Computed values

crystal; space group; theory; ΔE_f [eV/atom]
BaPuBr₆; R-3; r²SCAN+rVV10; -1.9
Ba2Zn2SnSi; P-6m2; r²SCAN; -0.5
Tl₂InCrCl₆; R-3; r²SCAN+U+rVV10; -1.2
Cs₂TeAt₆; Fm-3m; r²SCAN+rVV10; -0.8
La₂ScPt₃Ga₄; P-4m2; r²SCAN; -1.0
La₂Ir₄SnAs₃; P-4m2; r²SCAN; -0.8
MnPt₄; I4/m; r²SCAN; -0.4
CsV2I8; P-1; r²SCAN+U+rVV10; -0.7
YCuSi; P4/nmm; r²SCAN; -0.7
KSr₂Ta₃O₁₀; P4/mmm; r²SCAN; -3.2
Ru₂GaGe; P4/mmm; r²SCAN; -0.3
Sc3MgHf2; P4/mmm; r²SCAN; 0.0